First-principles data

Calculations on Ni12Sn3Bi [P4/mmm] with PET-OMat-S (machine-learned potential) yield an enthalpy of formation of -0.10 eV/atom. Calculations on a sheet of Ge2PtS2Te2 [C2/m] (1 layer) with BEEF-vdW (remark: doubtful: it includes the strain energy of another functional's geometry) yield an enthalpy of formation of -0.19 eV/atom. With SevenNet-0 (machine-learned potential), we obtain for RuH [Fm-3m] an enthalpy of formation of 0.35 eV/atom. With TM, we obtain for Ti2IrGe2 [C2/m] (remark: doubtful: it includes the strain energy of another functional's geometry) an enthalpy of formation of -0.67 eV/atom. Calculations on Zn2In2S5 [R3m] with r2SCAN+D3(BJ) yield an enthalpy of formation of -0.85 eV/atom. With PET-OMat-S (machine-learned potential), we obtain for Au3Ag3Ga [P63/m] an enthalpy of formation of -0.07 eV/atom. Calculations on GaAl2PSb2 [Cm] with r2SCAN-L (remark: doubtful: it includes the strain energy of another functional's geometry) yield an enthalpy of formation of -0.35 eV/atom. With PET-MAD-S 1.6 (machine-learned potential), we obtain for Y3GeC [Cmcm] an enthalpy of formation of -0.70 eV/atom. With OFR2, we obtain for TaWAu [P4/nmm] (remark: doubtful: it includes the strain energy of another functional's geometry) an enthalpy of formation of -0.04 eV/atom. Calculations on monoclinic Cu2SiS3 with PBEsol+D3(BJ) (remark: doubtful: it includes the strain energy of another functional's geometry) yield an enthalpy of formation of -0.53 eV/atom. With PET-OMat-S (machine-learned potential), we obtain for Ge5As [C2/m] an enthalpy of formation of 0.24 eV/atom. Calculations on CaZnGe2N4 [I-4] with r²SCAN yield an enthalpy of formation of -0.47 eV/atom. With HSE, we obtain for AuCu2Zn [Pmmm] (remark: doubtful: it includes the strain energy of another functional's geometry) an enthalpy of formation of -0.11 eV/atom. With SG4, we obtain for Pt4Mg5Ga [C2/m] (remark: doubtful: it includes the strain energy of another functional's geometry) an enthalpy of formation of -0.61 eV/atom. With MACE-MPA-0 (machine-learned potential), we obtain for V6Pd3NiAg2 [C2/m] an enthalpy of formation of 0.06 eV/atom. Calculations on MoPO4F [C2/c] with r²SCAN (remark: doubtful: it includes the strain energy of another functional's geometry) yield an enthalpy of formation of -2.35 eV/atom. Calculations on Sc4Cu3AgO8 [R-3m] with MACE-MPA-0 (machine-learned potential) yield an enthalpy of formation of -2.47 eV/atom. With N12, we obtain for Ba3SrO3 [R3m] an enthalpy of formation of -2.03 eV/atom. Calculations on GaBP2 [P3m1] with DFT-LDA (remark: doubtful: it includes the strain energy of another functional's geometry) yield an enthalpy of formation of -0.13 eV/atom. With DFT-LDA, we obtain for HfRuSb [F-43m] (remark: doubtful: it includes the strain energy of another functional's geometry) an enthalpy of formation of -0.52 eV/atom. Calculations on Ti6O [Cmmm] with SevenNet-l3i5 (machine-learned potential) yield an enthalpy of formation of -0.77 eV/atom. With mBEEF, we obtain for La6RhTe2 [P-62m] (remark: doubtful: it includes the strain energy of another functional's geometry) an enthalpy of formation of -0.97 eV/atom. Calculations on Pt2Ag3 [I4/mmm] with SevenNet-l3i5 (machine-learned potential) yield an enthalpy of formation of 0.06 eV/atom. Calculations on BaRh2Si2 [P21/c] with PET-OMAD-S (machine-learned potential) yield an enthalpy of formation of -0.89 eV/atom. Calculations on TiV3 [Cmcm] with PET-OMat-S (machine-learned potential) yield an enthalpy of formation of 0.06 eV/atom. Calculations on TbNiAl2 [Cmcm] with GGA-PBEsol yield an enthalpy of formation of -0.62 eV/atom. Calculations on Y2Cr3Al [R-3m] with GGA-PBEsol yield an enthalpy of formation of 0.19 eV/atom. Calculations on Fe6GaSi [P4/mmm] with PET-OMat-S (machine-learned potential) yield an enthalpy of formation of -0.19 eV/atom. Calculations on SrScIn [P4/nmm] with r2SCAN+SOC yield an enthalpy of formation of -0.45 eV/atom. Calculations on V3GaN [Cmcm] with mBEEF (remark: doubtful: it includes the strain energy of another functional's geometry) yield an enthalpy of formation of -0.73 eV/atom. With optB88-vdW, we obtain for Pd2Cu2Sn [C2/m] (remark: doubtful: it includes the strain energy of another functional's geometry) an enthalpy of formation of -0.13 eV/atom. Calculations on CuMn2S4 [Fd-3m] with PET-OMat-S (machine-learned potential) yield an enthalpy of formation of -0.59 eV/atom.